Calculated properties

| crystal | symmetry | case | functional | remark | ¹³C isotropic hyperfine parameter a<sub>iso</sub> [MHz] | dipolar part of the ¹³C hyperfine interaction, (A∥ − A<sub>iso</sub>)/2 [MHz] |
|---|---|---|---|---|---|---|
| C | Fd-3m | nearest-neighbor Sn<sub>C</sub>–Vac<sub>C</sub> pair, charge -1, spin 1/2, about C2h symmetry, nucleus: C with 4 C at 1.52 to 1.55 Å, 2.4 Å from the atom with the most spin, mean of 4 alike | r2SCAN on HSE06 geometries | in a test radical the isotropic part was over 25% off the all-electron value | 9.96 | 1.90 |